Calculated properties

compound & theory & remark & electron barrier [eV] & hole barrier [eV] \\
\hline
ScPd2Ga on a CdTe(001) substrate & r2SCAN with HSE06 band edges & this method failed its lab check & 0.12 & 1.13 \\
Pm-3m TbZn(100) on C2/m Al2O3(100) & r2SCAN+rVV10 with HSE06 band edges & this method failed a lab check: a barrier's change between two metals on one substrate; 4f levels left out & 1.12 & 5.52 \\